one-shot HSE06 on r2SCAN+rVV10 orbitals and geometries run on a free-standing (101) film of 12 cation layers cut from polar orthorhombic (Pca21) Hf0.5Zr0.5O2, polar axis c, Hf and Zr in alternate planes, bare (remark: this method missed its lab check; it may have no barrier to the lower form; only metastable; the k-mesh can miss a band edge) finished: IP (bulk VBM, P⁺ surface) = 5.74 eV, ionisation energy from the bulk band edge (polarisation's negative face) = 9.09 eV